When Ca2CuFeO3Se (P4/nmm) is calculated with r²SCAN (remark: without LO-TO splitting), the highest optical phonon frequency at Γ is 678 cm^-1.
When BaSn2 intermetallic (P-3m1) is calculated with r²SCAN, the rms thermal displacement of Ba atoms parallel to c at 298 K is 0.132 Å, the u_rms,⊥c(Ba, 298 K) is 0.119 Å, the rms thermal displacement of Sn atoms parallel to c at 298 K is 0.118 Å and the u_rms,⊥c(Sn, 298 K) is 0.107 Å.
We ran r²SCAN on B19 VPt (at T = 300 K) and found that its median mean free path of heat carriers is 39 nm, its median phonon group velocity (heat-carrying modes) is 2.5 km s⁻¹ and its median τ of heat-carrying phonons is 16 ps.
When Sr5Ag2O8 (I4/mmm) (at 600 K) is calculated with r²SCAN, the median mean free path of heat carriers is 6.6 nm, the median phonon group velocity (heat-carrying modes) is 2.9 km s⁻¹ and the median τ of heat-carrying phonons is 2.4 ps.
When holes in CuAl3Se5 (copper aluminum selenide) (P1) is calculated with r2SCAN with spin–orbit coupling, the maximum S²σ/τ at 300 K is 11 ×10¹⁰ W/(m K² s), the maximum S²σ/τ at 600 K is 18 ×10¹⁰ W/(m K² s) and the maximum S²σ/τ at 900 K is 20 ×10¹⁰ W/(m K² s).
We ran r²SCAN on MgCdS2 (magnesium cadmium sulfide) (P3m1) and found that its root-mean-square displacement of Mg along one axis at 0 K is 0.060 Å, its root-mean-square displacement of Cd along one axis at 0 K is 0.046 Å and its root-mean-square displacement of S along one axis at 0 K is 0.054 Å.
When Li3Sr2TaN4 (lithium strontium tantalum nitride) (Pnnm) is calculated with r²SCAN, the ε(0) is 16.0.
When NiGa2O4 (nickel gallium oxide) (P4122) is calculated with r2SCAN+U and PBEsol+U, the ε∞ is 4.44, the lattice contribution to the static dielectric constant is 5.78, the index of refraction is 2.11, the Δn is 0.001, the reflectance in the transparent region below the gap is 0.127 and the electronic contribution to the polarizability is 9.00 Å³ per formula unit.
When YMgInS4 (Imma) is calculated with r²SCAN, the centroid of the Y-projected phonon DOS is 148 cm^-1, the centroid of the Mg-projected phonon DOS is 209 cm^-1, the centroid of the In-projected phonon DOS is 124 cm^-1 and the centroid of the S-projected phonon DOS is 232 cm^-1.
We ran r²SCAN on AgTa(PO4)2 (C2/m) (remark: has imaginary modes) and found that its maximum imaginary frequency in the phonon spectrum (given as negative) is -41 cm^-1, its maximum phonon wavenumber is 1281 cm^-1 and its frequency of the highest longitudinal optical (LO) mode at the Γ point is 1281 cm^-1.
We ran r²SCAN on Pb3O4 (lead oxide) (P42/mbc) (at T = 300 K) and found that its 3rd-order/2nd-order force ratio in percent for thermal displacements with classical statistics is 18, its Γ_4ph as a percentage of Γ_total for heat-carrying phonons is 21 and its percentage of lattice thermal conductivity from wave-like tunnelling is 16.
We ran PBEsol with spin–orbit coupling on CaTaIr2Al (I-4m2) and found that its free-carrier plasma frequency is 3.3 eV, its root mean square electron velocity on the Fermi surface is 0.37 ×10⁶ m/s, its density of states at the Fermi level for both spins is 0.57 per eV per atom, its total e–ph coupling constant is 0.36, its λtr is 0.38 and its λtr-weighted median phonon energy is 12 meV.